Simulation summary

Calculations on the complex formed by hydrogen at an interstitial site and a substitutional aluminum impurity at the zinc site (H$_{\mathrm{i}}$–Al$_{\mathrm{Zn}}$) in cubic zinc sulfide (in its lowest form at each charge) with HSE (remark: not checked against measurements) yield a lowest principal value of the force dipole tensor at defect charge q = 0 (positive when it dilates the crystal) of -1.9 eV, an intermediate eigenvalue of the elastic dipole tensor in charge state 0 (positive for lattice expansion) of 1.4 eV and an elastic dipole tensor, max. principal value (q = 0, > 0 for expansion) of 1.4 eV.

Calculations on Ag on Zr's site next to a vacancy of Zr in rock-salt ZrN (space group Fm-3m) (in the lowest form on its migration path) with GGA-PBEsol (remark: a rival form or path lies close; not checked against measurements) yield a lowest eigenvalue of the elastic dipole tensor (positive for lattice expansion) of -5.8 eV, a P$_2$, elastic dipole tensor eigenvalue with P$_1$ ≤ P$_2$ ≤ P$_3$ (positive for expansion) of 0.0 eV and a P$_1$ (elastic dipole principal values ordered P$_1$ ≥ P$_2$ ≥ P$_3$, positive for dilatation of the crystal) of 0.0 eV.

With r²SCAN, we obtain for the complex formed by a substitutional vanadium impurity at the silicon site and a substitutional magnesium impurity at the silicon site in 4H-silicon carbide (in its lowest form at each charge) (remark: not checked against measurements) a lowest principal value of the defect elastic dipole, q = -1, Fermi energy at the valence-band maximum (expansion positive) of 12.7 eV, a median eigenvalue of P$_{ij}$ for q = -1 and E$_F$ = E$_v$ (positive = lattice expansion) of 13.9 eV and a most positive principal value of the elastic dipole tensor for charge state -1, Fermi level pinned at the VBM (positive for an expansive defect) of 14.6 eV.

Calculations on the complex formed by hydrogen at an interstitial site and a substitutional zinc impurity at the tin site (H$_{\mathrm{i}}$–Zn$_{\mathrm{Sn}}$) in rutile tin dioxide (in its lowest form at each charge) with r²SCAN (remark: not checked against measurements) yield a lowest principal value of the defect elastic dipole, q = -1, Fermi energy at the valence-band maximum (expansion positive) of 0.2 eV, a median eigenvalue of P$_{ij}$ for q = -1 and E$_F$ = E$_v$ (positive = lattice expansion) of 3.4 eV and a most positive principal value of the elastic dipole tensor for charge state -1, Fermi level pinned at the VBM (positive for an expansive defect) of 5.9 eV.